DFT results

When BaCaP4O12 [P21/c] (at 300 K) is calculated with DFT (r2SCAN), the single-grain lattice thermal conductivity κ<sub>l</sub> (a axis, 100 nm grain) is 1.5 W m⁻¹ K⁻¹ and the κ<sub>L</sub> along c in a single 100 nm grain is 0.89 W m⁻¹ K⁻¹. When Ni3Cu [R-3m] is calculated with r2SCAN+SOC, the magneto-crystalline anisotropy energy density K<sub>MCA</sub> is -0.76 MJ/m³ and the magnetic anisotropy energy (MAE) is -0.067 meV per magnetic atom. We ran r2SCAN+SOC on BaCa<sub>2</sub>Sb<sub>2</sub> [P-3m1] (remark: The undoped crystal's own electrons and holes change the coefficient by 10 μV/K or more up to 10¹⁸ per cm³ at 900 K, and the second set's often at heavier doping and lower temperature too. Those values hang on the gap, and on giving electrons and holes the same relaxation time. r2SCAN usually makes a gap too narrow. HSE06 gives these bands a gap of 1.62 eV) and found that its undoped a-axis Seebeck coefficient at 600 K is -874 μV K⁻¹ and its Seebeck coefficient along c at zero doping and T = 600 K is -177 μV K⁻¹. When a TlBiS2(0001)/Rb2PtCl6(111) heterostructure is calculated with r2SCAN+rVV10 with HSE06 band edges (remark: this method missed its lab check), the E<sub>c</sub>(TlBiS<sub>2</sub>) - E<sub>c</sub>(Rb<sub>2</sub>PtCl<sub>6</sub>) is -0.13 eV.